Computed values

Within PBE with harmonic solubility and trapping, H in Pd containing 8 ppm of vacancies at 135 °C and +1.2 GPa (remark: positive pressure is hydrostatic tension) is found to have a log10 of the apparent Sieverts' law constant in mol/(m³ Pa^0.5) of 2.24.